DFT results

With DFT-r2SCAN, we obtain for Y2Pd2Al3 (C2/m) a CIELAB lightness L* of 78, a CIELAB red-green coordinate a* of 2, a CIELAB b* of 4 and a metric chroma C*_ab of 5. Calculations on Ba2PdZn4Ge3 (#115) with DFT-r2SCAN yield a Pd NQCC (absolute value) of 164 MHz and a highest ν_NQR(Pd) of 49.3 MHz. Calculations on Rb2AgAuBr6 (#139) with r2SCAN+rVV10 yield a mean Rb Bader volume of 31.1 Å3, a mean Ag Bader volume of 18.0 Å3, a mean Au Bader volume of 19.8 Å3 and a mean Br Bader volume of 36.5 Å3. With DFT-r2SCAN, we obtain for YRu2Zn2B (P4/mmm) a C11 of 332 GPa, a C12 of 64.9 GPa, a C13 of 89.0 GPa, a C33 of 241 GPa, a C44 of 43.2 GPa and a C66 of 79.1 GPa. Calculations on Ba3Au4Sb2 (#12) with r2SCAN+rVV10 yield a C44 of 24.8 GPa, a C55 of 28.6 GPa, a C66 of 22.0 GPa, a C15 of -9.2 GPa, a C25 of -13.7 GPa and a C35 of -10.2 GPa. Calculations on SrLaAu2 (Amm2) with DFT-r2SCAN yield a principal EFG component V_zz at the Sr site of -2.22 ×10²¹ V/m², a Sr quadrupolar asymmetry parameter η_Q of 0.43, a Sr NQCC (absolute value) of 16.3 MHz, a highest ν_NQR(Sr) of 2.68 MHz, a principal EFG component V_zz at the La site of 2.80 ×10²¹ V/m² and a La quadrupolar asymmetry parameter η_Q of 0.94. Calculations on Na3LaCe2S6 (#12) with r2SCAN+rVV10 yield an E_f of -2.10 eV/atom. Calculations on AgSiBO4 (#82) with r2SCAN shifted to the HSE06 gap yield an ordinary index n_o at 589 nm (E ⊥ c) of 1.71 and an index of refraction along c at a wavelength of 589 nm of 1.70. With DFT-r2SCAN, we obtain for V2CrMn (P4/mmm) a principal EFG component V_zz at the V site of 0.03 ×10²¹ V/m², a principal EFG component V_zz at the Cr site of 1.65 ×10²¹ V/m², a Cr quadrupolar asymmetry parameter η_Q of 0.00, a Cr NQCC (absolute value) of 5.99 MHz, a highest ν_NQR(Cr) of 3.00 MHz and a principal EFG component V_zz at the Mn site of -1.53 ×10²¹ V/m². With r2SCAN+rVV10, we obtain for Ba2ZnSnTe5 (#36) a Sn 5p electron count per atom (filled states) of 2.2, a Te 5s electron count per atom (filled states) of 1.9, an occupied Te 5s band center relative to the Fermi level of -10.63 eV, a Te 5p electron count per atom (filled states) of 4.8 and an occupied Te 5p band center relative to the Fermi level of -2.00 eV. Calculations on antiperovskite La3SnN with r2SCAN+rVV10 yield a La 5d projected DOS at the Fermi level (states/eV per La atom) of 0.77, a La 4f projected DOS at the Fermi level (states/eV per La atom) of 0.12, a Sn 5s projected DOS at the Fermi level (states/eV per Sn atom) of 0.012, a Sn 5p projected DOS at the Fermi level (states/eV per Sn atom) of 0.23 and a N 2p projected DOS at the Fermi level (states/eV per N atom) of 0.054. Calculations on Sc6SnAs2S3 (#12) with DFT-r2SCAN yield an interband ε_2 at 3 eV of 8.3 and an interband ε_2 at 5 eV of 7.7. Calculations on Ti5VRh4 (#123) with DFT-r2SCAN yield a nearest-neighbour bond length d(Ti–Rh) of 2.65 Å and a nearest-neighbour bond length d(Ti–V) of 2.68 Å. With r2SCAN+U shifted to the HSE06 gap, we obtain for BiCo3O8 (#4) a calculated onset energy in excess of the band gap E_g of 0.05 eV, a direct optical absorption onset E_onset at 10 μm⁻¹ of 2.73 eV, a coefficient of direct absorption for 589 nm light of 0.83 per μm and a η_max of an ideal 0.5 μm thick solar cell (direct transitions only) of 18.7 %. Calculations on Rb2TeO3 (P-3) with DFT-HSE06 yield a calculated E_g^dir of 4.96 eV, a calculated band gap with SOC of 4.77 eV and a calculated lowest direct energy gap with spin–orbit effects of 4.95 eV. Calculations on CsCu2BrCl2 (#11) with r2SCAN+rVV10 yield a compression modulus of 21 GPa. Calculations on Mg5PdAu6 (#71) with DFT-r2SCAN yield an E_f of -0.56 eV/atom. With r2SCAN+U+rVV10, we obtain for CsRbNiI4 (#11) a Cs 5p electron count per atom (filled states) of 6.0, a DOS-weighted average of E − E_VBM over occupied Cs 5p states of -7.36 eV, a Rb 4p electron count per atom (filled states) of 6.0, a DOS-weighted average of E − E_VBM over occupied Rb 4p states of -9.85 eV, a Ni 3d electron count per atom (filled states) of 8.4 and a DOS-weighted average of E − E_VBM over occupied Ni 3d states of -3.73 eV. With DFT-r2SCAN, we obtain for MgPt7As2 (I4/mmm) a Pt 5d projected DOS at the Fermi level (states/eV per Pt atom) of 0.34, an As 4s projected DOS at the Fermi level (states/eV per As atom) of 0.058 and an As 4p projected DOS at the Fermi level (states/eV per As atom) of 0.28. Calculations on HfIrPdGa (#119) with DFT-r2SCAN yield an average interband contribution to Im(ε) in the 800–2500 nm range of 33. Calculations on RbK2Au3Sb2 (R-3m) with r2SCAN+rVV10 yield a mean Rb Bader volume of 30.2 Å3, a mean K Bader volume of 21.2 Å3, a mean Au Bader volume of 29.1 Å3 and a mean Sb Bader volume of 40.5 Å3. With GW (G0W0@r2SCAN), we obtain for CsVCl3 (cesium vanadium trichloride) (#194) a calculated E_g^dir of 4.60 eV, a calculated band gap with SOC of 4.58 eV, a QP weight at the VBM of 0.73 and a Z_CBM of 0.73. With r2SCAN+rVV10, we obtain for BaAuUTe3 (#63) a net magnetization of 0.50 μB per atom. Calculations on MgSnVCl6 (#163) with r2SCAN+U yield an electron effective mass m_n* (density of states) of 3.2 m_0, an effective DOS N_c (T = 300 K) of 1.5e+20 cm^-3, an energy separation to the next conduction band of the same spin of 0.15 eV, a m_h* of 15 m_0, a hole density-of-states effective mass of 14 m_0 and a N_v at room temperature of 1.3e+21 cm^-3. With DFT-r2SCAN, we obtain for Nb6CoGa2 (#189) an E_f of -0.25 eV/atom. Calculations on LiTlFeCl5 (#15) with r2SCAN+U+rVV10 yield a net magnetization of 0.00 μB per atom. With r2SCAN+rVV10, we obtain for K3CeDy3Se8 (R-3m) an electron effective mass m_n* (density of states) of 30 m_0, an effective DOS N_c (T = 300 K) of 4.1e+21 cm^-3, an energy distance from the lowest conduction band to the next of 0.17 eV, a m_h* of 1.1 m_0, a hole density-of-states effective mass of 2.2 m_0 and a N_v at room temperature of 8.3e+19 cm^-3. Calculations on Sc6C2OS3 (C2/m) with DFT-r2SCAN yield a S 3p electron count per atom (filled states) of 4.8 and an occupied S 3p band center relative to the Fermi level of -5.04 eV. With r2SCAN+U, we obtain for Cd2CoF6 (P42/mnm) a cell volume per atom of 14.0 Å3/atom. Calculations on Y2Rh5ZnGa2 (#127) with DFT-r2SCAN yield an interband ε_2 at 0.5 eV of 66, an interband ε_2 at 0.75 eV of 31, an interband ε_2 at 1 eV of 17, an interband ε_2 at 1.25 eV of 24, an interband ε_2 at 1.5 eV of 27 and an interband ε_2 at 2 eV of 19. With DFT-HSE06, we obtain for MnPt3Se8 (#166) a calculated band-gap energy of 0.16 eV. Calculations on La6Ir2AsSe3 (#12) with r2SCAN+rVV10 yield a DOS(E_F) (with SOC) of 0.41 per eV per atom.